rhombohedral CaY3Cu4 in #166 by r2SCAN meta-GGA → formation energy -0.2 eV per atom
monoclinic Ta2TeO8 in #12 by r2SCAN meta-GGA → mean electron effective mass 0.85 electron masses
tetragonal Ta3W4 in #139 by r2SCAN meta-GGA → calculated band gap with spin-orbit coupling 0.00 eV
tetragonal BaRhSn in #129 by r2SCAN meta-GGA → width of hyperbolic range 0.00 eV, mean interband ε2 from 800 to 2500 nm 16
CaRhPd2B in P4/mmm by r2SCAN meta-GGA → daylight through a 10 nm film 17 %, width of hyperbolic range 0.00 eV, mean interband ε2 from 800 to 2500 nm 26
rhombohedral TlIn2PuI6 in #146 by r2SCAN+rVV10 → hole mass (in the ab plane) 1.1 m_e, hole mass (along c) 4.8 m_e
Ag3Br2Cl4 in C2/m by HSE06 hybrid DFT → calculated least direct gap 1.43 eV
cubic Ga3Bi in #221 by r2SCAN meta-GGA → states at Fermi level with spin-orbit coupling 0.46 per eV per atom
tetragonal TbNi10Si2 in #129 by r2SCAN meta-GGA → resistivity times mean free path along worst axis 18.4 ×10⁻¹⁶ Ω m², spin polarisation of current 33 %
PdCu3 in I4/mmm by r2SCAN meta-GGA → states at the Fermi level per eV per atom of its element (Pd 4d) 0.21, states at the Fermi level per eV per atom of its element (Cu 3d) 0.12
Y3Au2In2 in Cmmm by r2SCAN meta-GGA → volume 24 Å³ per atom
tetragonal Ca2Ni3ZnGe4 in #115 by r2SCAN meta-GGA → electrons per atom (filled shells, Ge 4p) 3.4, band centre from the Fermi level (filled shells, Ge 4p) -3.16 eV
Cs2Ti2O5 in C2/m by r2SCAN meta-GGA → mean Bader charge (Cs) 0.85 e, mean Bader charge (Ti) 2.24 e, mean Bader charge (O) -1.24 e
epsilon-zirconium dihydride in #139 by r2SCAN meta-GGA → reflectance (450 nm) 47 %, reflectance (550 nm) 52 %, reflectance (633 nm) 53 %, reflectance (650 nm) 53 %
orthorhombic DyRuB2 in #62 by r2SCAN meta-GGA → states at the Fermi level per eV per atom of its element (Dy 5d) 0.42, states at the Fermi level per eV per atom of its element (Ru 4d) 1.30, states at the Fermi level per eV per atom of its element (B 2p) 0.32
monoclinic NaMn2Cl6 in #12 by r2SCAN+U → net magnetic moment 1.0 μB per atom